Computed values

formula & symmetry & system & method & result \\
\hline
Zr3C & R-3m & (10-11) surface, ending in Zr over Zr and C and, on the other side, ending in Zr over C & DFT (r2SCAN) & mean specific surface energy 1.94 J m-2; directionally averaged mean tensile surface stress f 1.2 N/m \\
NbPd3Zn2 & P4/mmm & (100) surface, ending in NbZn2 over 3 Pd and, on the other side, ending in 3 Pd over NbZn2 & DFT (r2SCAN) & mean specific surface energy 2.01 J m-2; directionally averaged mean tensile surface stress f 1.6 N/m \\
InAl2N3 & Cmc21 & (100) surface, ending in InN over Al and, on the other side, ending in Al over N & DFT (r2SCAN) & mean specific surface energy 2.03 J m-2; occupied surface-state energy referenced to the valence band top 0.24 eV; unoccupied surface-state position below the conduction band edge 0.68 eV; directionally averaged mean tensile surface stress f 0.3 N/m \\
(001) tetragonal RuMnV$_{2}$ surface & P4/mmm & top layer V, then Mn and, on the other side, top layer Ru, then V & DFT (r2SCAN) & mean specific surface energy 2.66 J m-2; directionally averaged mean tensile surface stress f 1.9 N/m \\
NdCoSi3 & I4mm & (001) surface, ending in Nd over Si and, on the other side, ending in Co over 2 Si & DFT (r2SCAN) & mean specific surface energy 1.81 J m-2; directionally averaged mean tensile surface stress f 0.5 N/m \\
(20-1) monoclinic Fe$_{2}$Zr$_{2}$Hf$_{3}$ surface & C2/m & top layer Hf, then Fe and, on the other side, top layer 2 Zr, then Hf & DFT (r2SCAN) & mean specific surface energy 1.81 J m-2; directionally averaged mean tensile surface stress f 1.3 N/m \\
(10-11) rhombohedral SrGa$_{3}$B$_{4}$O$_{12}$ surface & R32 & top layer a half layer of O, then O and Ga and, on the other side, top layer a half layer of O, then O, O and B & DFT (r2SCAN) & mean specific surface energy 0.53 J m-2; directionally averaged mean tensile surface stress f 1.4 N/m \\
(111) cubic Mn$_{2}$ZnSe$_{4}$ surface & Fd-3m & top layer Mn, then Zn and, on the other side, top layer Zn, then 3 Se & DFT (r2SCAN) & mean specific surface energy 0.57 J m-2; directionally averaged mean tensile surface stress f -0.3 N/m \\
(11-20) hexagonal SnRhTm surface & P-62m & top layer 2 Tm, then Sn and, on the other side, top layer Tm, then 3 Rh & DFT (r2SCAN) & mean specific surface energy 1.49 J m-2; directionally averaged mean tensile surface stress f 0.4 N/m \\
(100) cubic CdRbF$_{3}$ surface & - & top layer CdF$_{2}$, then RbF and, on the other side, top layer RbF, then CdF$_{2}$ & DFT (r2SCAN) & mean specific surface energy 0.44 J m-2; unoccupied surface-state position below the conduction band edge 0.45 eV; directionally averaged mean tensile surface stress f 0.9 N/m \\
(102) tetragonal AlAg$_{2}$BSe$_{4}$ surface & I-4 & top layer 2 Se, then Ag$_{2}$AlBSe and, on the other side, top layer Se, then Ag$_{2}$AlBSe & DFT (r2SCAN) & mean specific surface energy 0.36 J m-2; occupied surface-state energy referenced to the valence band top 0.35 eV; unoccupied surface-state position below the conduction band edge 0.16 eV; directionally averaged mean tensile surface stress f 0.3 N/m \\
(100) tetragonal Co$_{2}$Si$_{3}$ surface & P-4c2 & top layer Si, then 2 Co and, on the other side, top layer Si, then Si and 2 Co & DFT (r2SCAN) & mean specific surface energy 1.39 J m-2; directionally averaged mean tensile surface stress f 3.5 N/m \\
Sr3CaSn4O12 & Pm & (010) surface, ending in 2 O over 2 Sn and, on the other side, ending in Sr2O2 over 2 O & DFT (r2SCAN) & mean specific surface energy 1.33 J m-2; unoccupied surface-state position below the conduction band edge 0.95 eV; directionally averaged mean tensile surface stress f 2.2 N/m \\
(0001) hexagonal Ga$_{4}$Ti$_{5}$ surface & P6$_{3}$/mcm & top layer 2 Ti (out of Ti$_{2}$Ga), then Ti$_{3}$Ga$_{3}$ and, on the other side, top layer Ga (out of Ti$_{2}$Ga), then Ti$_{3}$Ga$_{3}$ & DFT (r2SCAN) & mean specific surface energy 1.89 J m-2; directionally averaged mean tensile surface stress f 1.2 N/m \\
(100) monoclinic AgSbSe$_{2}$F$_{6}$ surface & C2/c & top layer AgF$_{2}$, then F and, on the other side, top layer Se, then F & DFT (r2SCAN) & mean specific surface energy 0.10 J m-2; directionally averaged mean tensile surface stress f 0.1 N/m \\
MnCoGa & I4mm & (101) surface, ending in Co over Ga and, on the other side, ending in Mn over Ga & DFT (r2SCAN) & mean specific surface energy 1.91 J m-2; directionally averaged mean tensile surface stress f 2.0 N/m \\
NiRh2S4 & Fd-3m & (110) surface, ending in RhS2 over NiRhS2 and, on the other side, ending in NiRhS2 over RhS2 & DFT (r2SCAN) & mean specific surface energy 1.05 J m-2; directionally averaged mean tensile surface stress f 0.5 N/m \\
(0001) hexagonal YSrSi$_{4}$N$_{7}$ surface & P6$_{3}$mc & top layer Si, then SrN$_{3}$ and, on the other side, top layer Y, then N & DFT (r2SCAN) & mean specific surface energy 1.83 J m-2; directionally averaged mean tensile surface stress f 1.2 N/m \\
(100) orthorhombic In$_{4}$AuPdSr$_{2}$ surface & Amm2 & top layer In, then In and SrPd and, on the other side, top layer SrAu, then In & DFT (r2SCAN) & mean specific surface energy 0.90 J m-2; directionally averaged mean tensile surface stress f 0.3 N/m \\
RhSn4 & P3121 & (10-10) surface, ending in Sn over Rh and, on the other side, ending in Sn over Sn and RhSn2 & DFT (r2SCAN) & mean specific surface energy 0.76 J m-2; directionally averaged mean tensile surface stress f 0.7 N/m \\
Hf5Al3N & P63/mcm & (0001) surface, ending in 2 Hf (out of Hf2N) over Hf3Al3 and, on the other side, ending in N (out of Hf2N) over Hf3Al3 & DFT (r2SCAN) & mean specific surface energy 2.11 J m-2; directionally averaged mean tensile surface stress f 0.8 N/m \\
(110) cubic Rh$_{3}$La$_{4}$ surface & I-43d & top layer Rh, then La and, on the other side, top layer Rh, then Rh and La & DFT (r2SCAN) & mean specific surface energy 0.88 J m-2; directionally averaged mean tensile surface stress f 0.1 N/m \\
(10-10) hexagonal InCuHo surface & P-62m & top layer InCuHo, then In and, on the other side, top layer In, then Cu & DFT (r2SCAN) & mean specific surface energy 1.43 J m-2; directionally averaged mean tensile surface stress f 0.9 N/m \\
(111) cubic Al$_{2}$Y$_{6}$O surface & Fm-3m & top layer O, then Y$_{3}$Al and, on the other side, top layer Y$_{3}$Al, then Y$_{3}$Al & DFT (r2SCAN) & mean specific surface energy 0.97 J m-2; directionally averaged mean tensile surface stress f 0.1 N/m \\